Simulation summary

crystal; case; method; remark; result
ethylenediamine-promoted Si–O bond hydrolysis of the SiO₂ cluster model Si(OSiH₃)F₂-OSiH₃ in water; associative attack at 1 molar etchant, with 3 more water molecules included explicitly; ωB97M-V/C-PCM//B3LYP-D4; this method missed its lab check; "ΔG of the reactant complex vs. separated reactants (25 °C) 25.9 kJ/mol; ΔG‡(TS1) vs. separated reactants (Si–O formation, 25 °C) 32.0 kJ/mol; ΔG for forming the first intermediate, an adduct, from the separate reactants at 25 °C 22.7 kJ/mol; Gibbs free energy change from the isolated reactants to the second transition state (involving 2 H transfers) at 25 °C 24.3 kJ/mol; ΔG(separated reactants → adduct Int2) at 25 °C -27.1 kJ/mol; ΔG(separated reactants → adduct IM3) at 25 °C -1.4 kJ/mol"
Si–Cl cleavage through HF-assisted water attack on SiCl(OH)₂-Cl in aqueous solution; associative attack at 1 molar etchant, with 3 more water molecules included explicitly; PBE0-D3(BJ)/SMD//B3LYP-D4; this method missed its lab check; "ΔG of the reactant complex vs. separated reactants (25 °C) 9.2 kJ/mol; ΔG‡(TS1) vs. separated reactants (Si–O formation, 25 °C) 50.5 kJ/mol; ΔG(separated reactants → intermediate adduct) at 25 °C 28.5 kJ/mol; G_rel of the second TS (Si–Cl bond rupture with 3 H transfers, 25 °C, isolated reactants = 0) 35.8 kJ/mol; Gibbs free energy of the product complex relative to the separated reactants at 25 °C -19.9 kJ/mol"
Si–O bond cleavage by HF in the low-k organosilicate cluster model Si(CH₃)(OH)₂-OH in aqueous solution; associative attack at 1 molar etchant, with 3 more water molecules included explicitly; r²SCAN-D4/SMD//B3LYP-D4; this method missed its lab check; "ΔG of the reactant complex vs. separated reactants (25 °C) 12.2 kJ/mol; free energy of TS1 (Si–F formation with H transfer) relative to the isolated reactants at 25 °C 66.8 kJ/mol; ΔG for forming the first intermediate, an adduct, from the separate reactants at 25 °C 58.2 kJ/mol; ΔG(separated reactants → adduct Int2) at 25 °C 29.6 kJ/mol; ΔG(separated reactants → adduct IM3) at 25 °C 28.5 kJ/mol; Gibbs free energy of the product complex relative to the separated reactants at 25 °C -7.9 kJ/mol"
Si-Ge bond oxidation in SiGe (modeled as a SiHF₂-GeH₃ cluster) by peracetic acid (PAA) in aqueous solution; reactants plus 3 explicit H2O, etchant conc. 1 M, multistep oxidative route; LC-ωPBE-D3(BJ)/SMD//B3LYP-D4; this method missed its lab check; "ΔG of the reactant complex vs. separated reactants (25 °C) 26.3 kJ/mol; free energy of TS1 (Si–O formation with H transfer) relative to the isolated reactants at 25 °C 30.1 kJ/mol; ΔG(separated reactants → intermediate adduct) at 25 °C 32.2 kJ/mol; TS2 free energy at 25 °C referenced to infinitely separated reactants (Ge-O bond making, Si-Ge and O-O bond breaking, H transfer) 64.1 kJ/mol; Gibbs free energy of the product complex relative to the separated reactants at 25 °C -454.4 kJ/mol"